Calculated properties

hexagonal Pd6 Se1 Sn2 (space group No. 189)
functional: DFT-r2SCAN
mean Bader charge on palladium atoms: -0.21 e
mean Bader charge on tin atoms: 0.73 e
mean Bader charge on selenium atoms: -0.21 e

monoclinic Bi5 In4 (space group No. 12)
functional: r²SCAN+rVV10
EF-referenced center of mass of the occupied Bi 6p partial DOS: -2.61 eV

Ba3CaP2Cl2 (space group Cm)
functional: r²SCAN+rVV10
mean atomic volume: 32.3 Å³ per atom

monoclinic Mo4 Nb1 W1 (space group No. 12)
functional: DFT-r2SCAN
Vzz at the Nb nucleus: 1.04 ×10²¹ V/m²
ηQ(Nb): 0.51
absolute value of eQV_zz/h at the niobium nucleus: 8.04 MHz
highest Nb NQR frequency: 1.31 MHz
Vzz at the W nucleus: -4.17 ×10²¹ V/m²
ηQ(W): 0.40